First-principles data

tetragonal Ag4TiSe4 [I-42m, No. 121]; r²SCAN and r²SCAN+rVV10; largest electrons' part of the Pockels coefficient 4.80 pm/V